DFT results

At the r2SCAN meta-GGA level, Pd2SrGe2 (space group I4/mmm) shows an average DOS within approximately ±0.2 eV of the Fermi level of 0.523 states/eV per atom.
According to r2SCAN meta-GGA, AlAu4(001) (space group I4/m) (t_film = 9.5 Å) has an average DOS within approximately ±0.2 eV of the Fermi level of 0.345 states/eV per atom.
At the SCAN+rVV10 level, Ir2Ti(010) (space group Cmmm) (t_film = 17.7 Å) shows an average DOS within approximately ±0.2 eV of the Fermi level of 0.689 states/eV per atom.
At the r2SCAN meta-GGA level, the (100) surface of SrCuZn3 (space group Cmcm) (12.0 Å film) shows an average DOS within approximately ±0.2 eV of the Fermi level of 0.596 states/eV per atom.